Crystal & Symmetry & Case & Method & Remark & Result \\
\hline
wurtzite GaN & - & pair made of Mn on the Ga site and In on the Ga site (MnGa–InGa) & HSE06 & shallow levels aren't counted & highest stable charge state 2 e; lowest stable net charge -1 e \\
YCrO4F & C2/m & (110) surface, ending in F over O, from the bulk band edges & HSE06 & - & ionization potential (IP) 9.96 eV \\
BaAgInGe2 & I-4m2 & (112) surface, ending in Ge over BaAgIn & r²SCAN & - & outward relaxation of surface Ge atoms relative to the slab center -0.09 Å \\
Zr$_{2}$WO$_{4}$(PO$_{4}$)$_{2}$ & Pbcn & Co on the Zr site (CoZr) & HSE06 & further charges may be stable & transition level ε(+/0) measured from the VBM 0.52 eV; transition level ε(+/0) measured down from the CBM 4.75 eV; transition level ε(0/-) measured from the VBM 0.76 eV; transition level ε(0/-) measured down from the CBM 4.52 eV; transition level ε(-/2-) measured from the VBM 2.92 eV; transition level ε(-/2-) measured down from the CBM 2.36 eV \\
(100) Cu$_{13}$Ge$_{3}$MoS$_{16}$ surface & P$\bar{4}$3n & terminated by 3 Cu (out of Cu$_{7}$Ge) over 8 S & r²SCAN & - & electron work function 5.86 eV \\
zinc-blende InP & - & pair made of O on the P site and Be on the In site (OP–BeIn) & HSE06 & - & E$_{b}$ (Be$_{\mathrm{In}}^{-}$ + O$_{\mathrm{P}}^{+}$ + 2 h⁺ → (Be$_{\mathrm{In}}$-O$_{\mathrm{P}}$)$^{2+}$, positive if bound) 1.36 eV; E$_{b}$ (Be$_{\mathrm{In}}^{-}$ + O$_{\mathrm{P}}^{+}$ → (Be$_{\mathrm{In}}$-O$_{\mathrm{P}}$)$^{0}$, positive if bound) 0.75 eV \\
(10$\bar{1}$4) LiRhF$_{6}$ surface & R$\bar{3}$ & terminated by F over F & r²SCAN & - & isotropic part of the surface stress tensor (positive for tension) 0.2 N/m \\
Ca2SnO4 & Pbam & Nd on Ca's site, in the growth that favours it most & r2SCAN with HSE06 band edges & - & energy of defect formation with the Fermi level at the gap centre -0.69 eV \\